- hexagonal TlScS2 in P6_3/mmc, +2% biaxial strain in the (10-10) plane: PET-OMAD-S (machine-learned potential) average volume per atom 22.7 A^3/atom